Calculated properties

YGa7N8 (Cmmm); DFT (PBEsol); D(E) averaged from about 0.4 eV below to about 0.4 eV above E_F 0.023 states/eV per atom
Mn3PtN (R-3m); DFT (LDA); D(E) averaged from about 0.4 eV below to about 0.4 eV above E_F 1.303 states/eV per atom; maximum local spin moment 1.420 Bohr magnetons
CoAl5 (R-3c); DFT (r2SCAN); D(E) averaged from about 0.4 eV below to about 0.4 eV above E_F 0.520 states/eV per atom
Sn4S4SeTe3 (R3m); rSCAN; D(E) averaged from about 0.4 eV below to about 0.4 eV above E_F 0.225 states/eV per atom
TaNb5AsP5 (Cm), +0.75% shear, axes [001] and [010]; DFT (PBE); D(E) averaged from about 0.4 eV below to about 0.4 eV above E_F 0.261 states/eV per atom
KAg3Se2 (C2/m), +0.8% isotropic strain within the (010) plane; DFT (PBEsol) (remark: doubtful); D(E) averaged from about 0.4 eV below to about 0.4 eV above E_F 0.057 states/eV per atom
Mn6FeNi7 (P4/mmm); DFT (PBE); D(E) averaged from about 0.4 eV below to about 0.4 eV above E_F 0.853 states/eV per atom; degree of spin polarisation around E_F -53.34 %; maximum local spin moment 3.544 Bohr magnetons
WTi3Se2Te6 (P3m1); revPBE; D(E) averaged from about 0.4 eV below to about 0.4 eV above E_F 0.564 states/eV per atom
Sn4GeSi7 (Cm), -1% [010] uniaxial strain; DFT (r2SCAN); D(E) averaged from about 0.4 eV below to about 0.4 eV above E_F 0.118 states/eV per atom; strain energy per atom 0.873 meV/atom; stress along the uniaxial loading direction (positive for tension) -0.988 GPa
Ti3W2Al11 (P4mm), -2.4% [110] uniaxial strain; DFT (r2SCAN); D(E) averaged from about 0.4 eV below to about 0.4 eV above E_F 0.342 states/eV per atom
Pd2Na (P63/mmc), -1.2% isotropic strain within the (0001) plane; DFT (PBE); D(E) averaged from about 0.4 eV below to about 0.4 eV above E_F 0.615 states/eV per atom; strain energy per atom 3.124 meV/atom; mean in-plane stress σ_∥ (positive = tensile) -2.161 GPa
MgAl3B8 (Pmmm); DFT (PBEsol); D(E) averaged from about 0.4 eV below to about 0.4 eV above E_F 0.102 states/eV per atom; G_Hill 105.9 GPa; Young's modulus E in the Hill approximation 267.1 GPa
Sn4S5SeTe2 (Cm), +1.5% isotropic strain within the (010) plane; DFT (PBEsol) (remark: doubtful: the average over energy may be far from the value at the Fermi level itself, and can even change the other way); D(E) averaged from about 0.4 eV below to about 0.4 eV above E_F 0.179 states/eV per atom
Pt5Ni3Ge2Si6 (Pm); DFT (PBE); D(E) averaged from about 0.4 eV below to about 0.4 eV above E_F 0.282 states/eV per atom
Ti3C2Si (P63/mmc), +2.4% biaxial strain in the (0001) plane, other dimensions held; DFT (PBE); D(E) averaged from about 0.4 eV below to about 0.4 eV above E_F 0.315 states/eV per atom
TaRuO4 (Pmn21); DFT (LDA); D(E) averaged from about 0.4 eV below to about 0.4 eV above E_F 0.413 states/eV per atom
W2MoReS8 (P-6m2); GFN1-xTB (tight binding); D(E) averaged from about 0.4 eV below to about 0.4 eV above E_F 0.284 states/eV per atom
TiMo2ReS8 (P3m1); RPBE (remark: doubtful); D(E) averaged from about 0.4 eV below to about 0.4 eV above E_F 0.294 states/eV per atom; degree of spin polarisation around E_F 18.33 %
Ti8N5 (P-4m2), -1.5% isotropic strain within the (100) plane; DFT (r2SCAN); D(E) averaged from about 0.4 eV below to about 0.4 eV above E_F 0.536 states/eV per atom; strain energy per atom 5.658 meV/atom; mean in-plane stress σ_∥ (positive = tensile) -5.257 GPa
MnFeCr4S8 (F-43m); DFT (r2SCAN) (remark: not the ground state); D(E) averaged from about 0.4 eV below to about 0.4 eV above E_F 0.238 states/eV per atom; degree of spin polarisation around E_F -66.87 %; maximum local spin moment 4.149 Bohr magnetons
Ge3Sb2Se3Te3 (C2/m); DFT (PBE); D(E) averaged from about 0.4 eV below to about 0.4 eV above E_F 0.251 states/eV per atom
Ta4WZr2C7 (Cm), same cell size and shape as Ta4WTi2C7; WC; D(E) averaged from about 0.4 eV below to about 0.4 eV above E_F 0.277 states/eV per atom
CdCoO3 (Pm-3m); LDA+U; D(E) averaged from about 0.4 eV below to about 0.4 eV above E_F 0.666 states/eV per atom; degree of spin polarisation around E_F -71.39 %; maximum local spin moment 2.013 Bohr magnetons
ZrTa3Si2 (Pmc21), ε_biax = +3% in the (001) plane, all other strains zero; DFT (PBEsol); D(E) averaged from about 0.4 eV below to about 0.4 eV above E_F 0.605 states/eV per atom; strain energy per atom 39.95 meV/atom; mean in-plane stress σ_∥ (positive = tensile) 11.91 GPa